Calculated properties

formula & symmetry & case & method & result \\
\hline
β-ZrBaP2O8 & - & - & DFT-LDA & calculated E_g 3.9 eV \\
GaFrO2 & I-42d, tetragonal & biaxially strained by -1.2% in the (001) plane & HSE & calculated E_g 4.6 eV \\
NiCo4 & Immm, orthorhombic & biaxially strained by +2.4% in the (100) plane, cell otherwise fixed & GGA-PBEsol & net spin moment 1.5 Bohr magnetons per atom \\
TiHf2CN2 & Imm2, orthorhombic & - & SevenNet-l3i5 (machine-learned potential) & Hill-averaged shear modulus G_H 138.2 GPa; VRH Young's modulus 347.8 GPa; Poisson's ratio (Voigt–Reuss–Hill average) 0.259; polycrystalline longitudinal sound velocity 6.256 km s⁻¹; transverse wave speed c_T in a polycrystalline solid 3.569 km s⁻¹; Debye temperature Θ_D from the average sound velocity 525.4 K \\